DFT results

With r²SCAN+rVV10, we obtain for a neutral B atom on Ga's site in clean GaN (11-20) facet (1.14 nm² cell) an average distance from the boron atom in the uppermost atomic layer to the host atoms bonded to it of 1.49 angstrom, a bond length averaged over all bonds from a second-atomic-layer B atom to the host lattice of 1.65 angstrom, a d_mean of the B–host bonds, B in the 3rd atomic layer of 1.66 angstrom, a mean host–B bond length, layer 4 of 1.66 angstrom and a mean B–host nearest-neighbor distance in the fifth atomic layer of 1.66 angstrom.